## DyAl3 (space group Pm-3m)
HSE06 hybrid DFT results
D(E) averaged from about 0.2 eV below to about 0.2 eV above E_F: 1.071 states/eV per atom
near-E_F spin polarization: -75.93 %
largest local magnetic moment (spin contribution): 4.597 μ_B

## BaMg2AgGa (space group I4mm, No. 107), (100) surface, film 4.7 angstroms in thickness
r2SCAN meta-GGA results
remark: doubtful
D(E) averaged from about 0.2 eV below to about 0.2 eV above E_F: 0.624 states/eV per atom